isolated slab with 5 metal-atom layers built from bulk P21/c HfO2 in the (111) orientation, 4 H2O adsorbed on each surface per 49 Å² cell by r2SCAN+rVV10 (remark: not checked against measurements) -> surface excess stress parallel to the cell edge of length 7.26 Å (positive values indicate tension) 1.23 N/m, diagonal component of the surface stress tensor perpendicular to the 7.26 Å lattice vector (tension taken as positive) -0.58 N/m, magnitude of the shear component of the surface stress along the 7.26 Å axis 0.32 N/m
dissociation of adsorbed W(CH3C(CH2)(CH3)N) into W* and CH3C(CH2)(CH3)N* on W(110) by rev-vdW-DF2 (remark: the saddle is mainly another motion than the bond's breaking) -> tungsten-carbon distance in the activated complex (bond being broken) 2.58 Å, magnitude of the imaginary vibrational wavenumber at the saddle point, slab kept rigid 73 cm⁻¹, net Bader charge of the adsorbate at the transition state -1.37 e, zero-point energy correction to the forward activation energy 0.00 eV
O vacancy in the interfacial region of orthorhombic Hf0.5Zr0.5O2(100) on amorphous SiO2, 1.8 Å into orthorhombic Hf0.5Zr0.5O2 from interface 1, site bonded to 2 Hf + 1 Zr by HSE06 (remark: one site in one model; a metastable level; this method missed its lab check; includes rebonding) -> vertical level above valence band of orthorhombic Hf0.5Zr0.5O2 (charge -2 to -1) 4.07 eV, relaxation energy after the vertical transition from charge -2 to -1 0.96 eV, mass-weighted displacement ΔQ between charge states -1 and -2 5.5 amu^½ Å
am-In2O3, In atom (bonded to 6 O; 3.47 Å from the defect) at an O vacancy holding one H (charge +1; as H on metal; the missing O was bonded to 4 In; nearest metals In at 2.0 Å, In at 2.5 Å, In at 2.6 Å, In at 3.0 Å and In at 3.7 Å) by r²SCAN (remark: not checked against measurements; a learned potential made the glass; without the cell's charged background, about 0.2 eV higher per unit of positive charge; with the core hole its sign may differ) -> ΔEB(In 1s, initial state) with respect to the pristine-film In average -0.05 eV, initial-state In 1s core-level binding energy shift relative to the same atom in the defect-free structure -0.05 eV
SiH3(NEt2) adsorbed on amorphous SiO2 with 4.1 OH per nm², molecular adsorbate, areal density 0.69 nm⁻² by r2SCAN+rVV10 (remark: one small patch, and a learned potential made the glass; the surface is metastable, as it has a lower form) -> adsorbate net charge from Bader analysis 0.10 e, ΔE_vac on adsorption -0.25 eV
polar orthorhombic (Pca21) HfO2 with uncompensated vacancies on 1.56% of the O sites, stress-free, Hf32O63 cell, uniform polarization reversal with the polar and spacer layers swapping roles by r2SCAN+rVV10 (remark: another path to the same state is lower) -> transition-state cell volume normalised by the number of cation sites 35.14 Å^3, theoretical band-gap energy (at the transition state) 2.2 eV
amorphous TiO2 surface with an OH density of 4.1 nm⁻², tetrakis(dimethylamido)hafnium adsorbed on a full inhibitor layer of aniline (bound by aniline + OH* → C6H6N* + H2O; 2.7 per nm²), supercell area of 1.46 nm² by rev-vdW-DF2//r2SCAN+rVV10 (remark: not checked against measurements; one patch of a glass that a learned potential made) -> adsorption energy for molecular (undissociated) adsorption, negative if favorable -1.92 eV
Si(100)-(2×1), with one H on each dimer atom, C atom (in C5H6F3O2; bonded to 3 F and C) of reacted trifluoroacetylacetone (enol) (turned into C5H6F3O2 (with H from the slab, on Si)), coverage 0.85 per nm² by r2SCAN ΔSCF on r2SCAN+rVV10 geometries (remark: its lab check passed, but had no case like this; other products may be lower) -> C 1s core-electron binding energy (CEBE) from the adsorbate-free substrate's vacuum level on a scale anchored to one measured line 296.65 eV
monoclinic Al7InN8 (space group No. 8), Si(i) center, alloy with ordered site occupancies by HSE06 (remark: a lower state may be missing; not converged with the cell's size; the host's gap may be too narrow; this method missed its lab check) -> E(2+/0) - E_VBM 3.37 eV, E_CBM - E(2+/0) 1.18 eV, E(0/−) - E_VBM 3.49 eV, E_CBM - E(0/−) 1.06 eV, E(−/2−) - E_VBM 4.20 eV, E_CBM - E(−/2−) 0.35 eV
homoepitaxial Cu adatom on Cu(110) by transition-state theory on PBEsol with r2SCAN+rVV10's prefactor (remark: the same calculation in r2SCAN+rVV10 missed its lab check on barriers) -> hopping rate per path in the easiest direction at 25 °C 7.9e+06 s⁻¹, hopping rate per path in the easiest direction at 100 °C 1e+08 s⁻¹, hopping rate per path in the easiest direction at 250 °C 1.8e+09 s⁻¹, hopping rate per path in the easiest direction at 400 °C 9e+09 s⁻¹
gas-phase dissociation ScCl2(NEtMe) → ScCl2 + NEtMe by r2SCAN-D4//ωB97X-D3(BJ) (remark: not checked against measurements) -> D_0 3.78 eV
freestanding ZrO2 membrane with (111) faces and 5 cation layers, derived from the polar oIII polymorph (Pca2_1), polar axis ∥ c, biaxial strain ε = -1.5%, uncapped by one-shot HSE06 on r2SCAN+rVV10 orbitals and geometries (remark: not checked against measurements) -> energy of the corresponding bulk at the same strain with respect to unstrained monoclinic (P21/c) bulk 78.4 meV per cation
am-InGaZnO4, Zn atom (bonded to 4 O; 3.71 Å from the defect) at an O vacancy holding two H (charge +2; as one H on metal and a hydroxyl; the missing O was bonded to 2 In, 1 Ga and 1 Zn; nearest metals Ga at 2.0 Å, In at 2.2 Å, Zn at 2.5 Å, In at 2.5 Å and Zn at 3.2 Å) by HSE06 on r2SCAN geometries (remark: such values missed their lab check; a learned potential made the glass; the sign means little, as η is near 1) -> ⁶⁷Zn quadrupole coupling constant (C_Q) -22.6 MHz
polar orthorhombic (Pca21) Hf0.5Zr0.5O2 with La on 6.25% of the cation sites, Ti on 3.12% of the cation sites and compensating vacancies on 1.56% of the O sites, stress-free, one quasi-random Zr15Hf14La2TiO63 cell by r2SCAN+rVV10 -> La effective coordination number 6.6, average bond length of La 2.388 Å, Hf effective coordination number 6.6, average bond length of Hf 2.126 Å, Zr effective coordination number 6.6, average bond length of Zr 2.146 Å
ferroelectric orthorhombic phase of ZrO2 with 12.5% Ce on cation sites, the dopants filling neighbouring cation layers perpendicular to [100] one after another, Zr28Ce4O64 cell at zero stress, most favorable ferroelectric switching path found without constraints in 32 formula units by r2SCAN+rVV10 (remark: not checked against measurements) -> polarization reversal barrier 22.3 meV per formula unit
single chlorine atom substituted into the ruthenium lattice 0.7 Å beneath the (10-10) face, Cl moves off-site on relaxation by rev-vdW-DF2 (remark: this method missed its lab check on pure metals) -> substitution energy of Cl for Ru (Cl referenced to gas-phase HCl minus ½ H2, Ru to solid Ru) -0.19 eV, segregation energy relative to the equivalent site 4.6 Å below the surface (negative if this site is favored) -4.54 eV